DFT results

When HfO32Sn3Ti12 (No. 5) is calculated with r²SCANh, the theoretical band gap with SOC is 3.82 eV, the theoretical density is 5.31 g cm⁻³ and the ΔE vs. competing phases is 24 meV atom⁻¹. When Mg16O32Ti7Zr (No. 5) is calculated with r²SCANh, the theoretical band gap with SOC is 4.96 eV, the theoretical density is 3.66 g cm⁻³ and the ΔE vs. competing phases is 15 meV atom⁻¹. When Zn12ZrTi23O60 (Cm) is calculated with HSE06, the theoretical band gap with SOC is 4.54 eV. We ran HSE06 on AsLi24Nb7O32 (No. 160) and found that its theoretical band gap with SOC is 5.52 eV, its theoretical density is 3.99 g cm⁻³ and its ΔE vs. competing phases is 22 meV atom⁻¹.